formula & space group & system & method & result & expt. \\
\hline
tetragonal LiI & I4/mmm & - & r2SCAN+D4 & enthalpy of formation -1.36 eV atom⁻¹ & LiI (cubic, Fm-3m): formation enthalpy -1.4 eV/atom \\
SnNb2O6 & Pmm2 & - & DFT (r2SCAN) & calculated density 5.19 g/cc; cohesive energy 6.20 eV atom⁻¹ & - \\
trigonal Ga$_4$Mn$_{12}$Ba$_4$K$_3$As$_{16}$ & P$\bar{3}$m1 & - & DFT (r2SCAN) & atomic volume 24.9 Å3/atom & - \\
hexagonal ZnCd$_2$LaP$_3$ & P6$_3$/mmc & temperature: 300 & Boltzmann equation in PET-MAD, on a structure that the potential relaxed and DFT didn't & coherence (tunnelling) conductivity normalised to total κ$_L$ at 300 K (BTE, MLIP force constants) 2.65 %; proportion of heat-carrying phonon scattering due to 4-phonon interactions at 300 K (Peierls-Boltzmann equation, machine-learning force field) 8.9 %; phonon mean-free-path at a normalised accumulated thermal conductivity of 0.5 at 300 K (Peierls–Boltzmann equation, ML interatomic potential) 27.5 nm; κ$_L$ along a at 300 K (MLIP, BTE) 6.04 W/(m·K); κ$_{lat}$ along the b axis at 300 K from the phonon Boltzmann equation with a machine-learned potential 6.13 W/(m·K); c-axis κ$_{lat}$ at 300 K from Boltzmann transport with a machine-learned force field 1.71 W/(m·K) & - \\
trigonal Sn$_2$SbTe$_3$ & P$\bar{3}$m1 & - & DFT (r2SCAN) & calculated density 6.49 g/cc; ΔE vs. competing phases 102 meV atom⁻¹; cohesive energy 2.76 eV atom⁻¹; total density of states (TDOS) at E$_F$ 0.58 per eV per atom & - \\
tetragonal AlZn$_2$CuTe$_4$ & I$\bar{4}$ & - & DFT (r2SCAN) & calculated density 5.43 g/cc; ΔE vs. competing phases 1 meV atom⁻¹; cohesive energy 2.93 eV atom⁻¹ & - \\
(111)-oriented orthorhombic AlWB surface & Cmcm & - & DFT (r2SCAN) & workfunction 4.41 eV & - \\
monoclinic CuLiO$_2$ & C2/m & temperature: 300, mass of: Li, mass: 23.0 & Boltzmann equation in r2SCAN+U, with Li's mass set to 23 & fraction of κ$_L$ due to wave-like tunneling at 300 K from the r2SCAN+U Boltzmann transport equation with one element's atomic mass altered 2.92 %; proportion of heat-carrying phonon scattering caused by 4-phonon interactions at 300 K (Peierls-Boltzmann equation, r2SCAN with a Hubbard U correction, one element assigned a different mass) 25.3 %; phonon MFP at 50% κ$_L$ accumulation at 300 K from the r2SCAN+U BTE with the atomic mass of one element modified 10.5 nm; κ$_{lat}$(300 K) along the a axis from the BTE with r2SCAN+U force constants and mass substitution on one element 4.21 W/(m·K); r2SCAN+U phonon thermal conductivity in the b direction at 300 K from the Boltzmann transport equation with one element's atomic mass changed 22.97 W/(m·K); κ$_L$ along c at 300 K (r2SCAN+U BTE, modified mass for one element) 4.80 W/(m·K) & - \\
monoclinic MoVLaSrO$_6$ & P2$_1$ & - & DFT (r2SCAN) & computed bandgap 0.16 eV & - \\
Sr3LaO4 & Pm-3m & (110) surface & DFT (r2SCAN) & workfunction 2.41 eV & - \\
rhombohedral Ni$_2$Fe$_3$ & R$\bar{3}$m & - & DFT (r2SCAN) & max. atomic moment 3.00 Bohr magnetons; J$_s$ 2.08 T; Fermi-level spin polarization magnitude 71 %; energy by which FM order is favored over the best competing order 103 meV per magnetic atom & Fe0.6Ni0.4 (alloy, Fm-3m): ordered moment 2.44 μB (polycrystal, for Fe, 298 K, disordered, neutron scattering); Fe0.6Ni0.4 (alloy, L1_0, P4/mmm): saturation magnetisation 1.847 T (film, partially ordered, alternate monolayer deposition) \\
monoclinic NbZr$_5$N$_6$ & C2/m & without spin polarization & DFT (r2SCAN) & enthalpy of formation -1.81 eV atom⁻¹ & - \\
tetragonal AlRhFeTi & P4/nmm & - & DFT (r2SCAN) & enthalpy of formation -0.76 eV atom⁻¹ & - \\
rhombohedral InLiSeS & R3m & bands: hse06, direction: fastest, kelvin: 300, field: 100, length: 50 & ensemble Monte Carlo (on r2SCAN's valleys corrected by HSE06) & average electron velocity over the first 50 nm at 100 kV/cm 0.64 10⁷ cm/s; Monte Carlo electron mobility along the field 86 cm2/V·s & - \\
monoclinic CdCu$_2$P$_8$ & P2$_1$/c & temperature: 300, bands: hse06, carriers: holes, doping: 19 & r2SCAN's bands fitted to HSE06's (with spin-orbit coupling) & input bandgap (HSE06+SOC) 1.28 eV & - \\
cubic CsRuC$_3$N$_3$ & Fm$\bar{3}$m & - & r2SCAN+rVV10 & bulk modulus 92 GPa & - \\
(001)-oriented monoclinic PdMgO$_3$ surface & P2$_1$/c & - & r2SCAN+rVV10 & surface formation energy 1.68 J m⁻² & - \\
monoclinic WNa$_2$OF$_6$ & Cm & - & the Bethe-Salpeter equation for an X-ray absorption spectrum (on r2SCAN's bands) & BSE absorption cross-section at the first O K-edge peak 5.18 Mb & - \\
Li2Ta2TeO9 & R3c & - & DFT (r2SCAN) & computed direct band gap 3.68 eV; computed E$_{gap}$ with SO coupling 3.50 eV & - \\
orthorhombic CuNiCoFe & Pmmm & - & DFT (r2SCAN) & atomic volume 11.2 Å3/atom & - \\
cubic Pd$_3$Ni$_3$La$_6$P$_{16}$S & P$\bar{4}$3n & - & DFT (r2SCAN) & bulk modulus 104 GPa & - \\
tetragonal Cu$_2$AgPSe$_4$ & I$\bar{4}$2m & temperature: 300 & derived from AMSET without the carriers' screening of phonons (r2SCAN's bands fitted to HSE06's, with spin-orbit coupling), and from the phonons' Boltzmann equation (r2SCAN) & figure of merit zT at 600 K and optimal hole doping, with κ$_l$ scaled from its 300 K value 1.76 & - \\
Sr3TlGa4Al3Ge16 & P-43n & - & DFT (r2SCAN) & magnetic moment per atom 0.00 μ_B/atom & - \\
ReP3 & Pnma & - & DFT (r2SCAN) & magnetic moment per atom 0.00 μ_B/atom & - \\